Task: estimate the HISS result for orthorhombic ZnSrOTe (100) in Cmc21 (4.2 Å film) (remark: doubtful: it includes the strain energy of another functional's geometry).
Answer: E_surf 0.49 J/m²

Task: estimate the WC result for orthorhombic Al6Co5Fe (010) in Cmmm (12.0 Å film) (remark: doubtful: it includes the strain energy of another functional's geometry).
Answer: E_surf 2.66 J/m²

Q: What does hybrid DFT (HSE06) give for the (001) surface of Au4Ag3Sn2 in C2/m (17.1 Å film) (remark: doubtful: it includes the strain energy of another functional's geometry)?
A: The E_surf is 0.81 J/m².

Q: What does PET-OMat-S (machine-learned potential) give for the (110) surface of V3CoNi2 in P4/mmm (5.3 Å film)?
A: The E_surf is 2.69 J/m².

Task: estimate the hybrid DFT (HSE06) result for tetragonal CuCaAs (110) in I41md (5.8 Å film) (remark: doubtful: it includes the strain energy of another functional's geometry).
Answer: E_surf 0.77 J/m²

Task: estimate the DFT (r2SCAN) result for tetragonal Al4GaN5 (100) in I-4 (3.5 Å film).
Answer: E_surf 3.71 J/m²

Task: estimate the vdW-DF2 result for monoclinic AuRuLa4 (100) in C2/c (8.3 Å film) (remark: doubtful: it includes the strain energy of another functional's geometry).
Answer: E_surf 0.86 J/m²

Q: What does DFT-PBEsol give for monoclinic Mo8W2Nb (001) in C2/m (11.9 Å film)?
A: The E_surf is 3.60 J/m².

Task: estimate the EAM (force field) result for rhombohedral NiCoFe2 (11-20) in R3m (4.9 Å film) (remark: doubtful: the cells may differ in a second way, such as a distortion that only some of them made, so their differences needn't come from the stated change).
Answer: E_surf 1.92 J/m²

Task: estimate the optB88-vdW result for rhombohedral RhPdSe3 (10-10) in R-3 (5.5 Å film) (remark: doubtful: it includes the strain energy of another functional's geometry).
Answer: E_surf 0.87 J/m²

Task: estimate the PET-MAD-S 1.6 (machine-learned potential) result for the (111) surface of Ra2Si in Fm-3m (9.3 Å film).
Answer: E_surf 0.32 J/m²

Q: What does DFT (r2SCAN) give for tetragonal TlKCl4 (001) in I41/a (3.8 Å film)?
A: The E_surf is 0.11 J/m².

Task: estimate the N12 result for tetragonal Zn3Hf5 (110) in P4/mmm (11.3 Å film) (remark: doubtful: it includes the strain energy of another functional's geometry).
Answer: E_surf 2.05 J/m²

Task: estimate the DFT-PBEsol result for trigonal IrNaRb2Br6 (11-20) in P-3m1 (11.0 Å film).
Answer: E_surf 0.13 J/m²

Task: estimate the DFT (r2SCAN) result for trigonal NbHg2F6 (10-10) in P-31m (17.3 Å film).
Answer: E_surf 0.22 J/m²

Task: estimate the DFT-PBEsol result for monoclinic ZnCd2SeTe2 (010) in Cm (8.8 Å film).
Answer: E_surf 0.30 J/m²